Calculated properties

With DFT (r2SCAN), we obtain for CoIr7 (space group Fm-3m) a lattice parameter a of 7.641 Å, a D_calc of 20.91 g/cc and a mean nearest-neighbour (NN) spacing of 2.702 Å.

With HSE06+D3(BJ), we obtain for CuSeO3 (space group P-1) (at 2 gigapascals) (remark: not the ground state) a theoretical band-gap energy of 3.01 eV. Experiment gives CuSeO3 (phase not stated) at ambient pressure a band gap of 3.9 eV.